DFT results

HSE06 predicts that a Si vacancy containing 2 H atoms close to the interface between Si4O5N2 and the underlying Si(001) (distance from interface 1 into the Si: 1.0 Å) (remark: one site in one model; includes a wider rearrangement of the stack; not checked against measurements) has a binding energy (positive if bound) relative to 2 separate atoms of interstitial H 5.5 Å into the Si (Fermi level at the VBM of Si) of 2.91 eV, a binding energy (positive if bound) relative to 2 separate atoms of interstitial H 5.5 Å into the Si (Fermi level at mid-gap of Si) of 4.43 eV and a binding energy (positive if bound) relative to 2 separate atoms of interstitial H 5.5 Å into the Si (Fermi level at the CBM of Si) of 4.38 eV.